First-principles data

Crystal; Symmetry; Functional; Formation energy per atom [eV per atom]
AuCu5; P-62m; PET-OMat-S (machine-learned potential); -0.01
Sr2CaInN; P4/mmm; WC; -0.60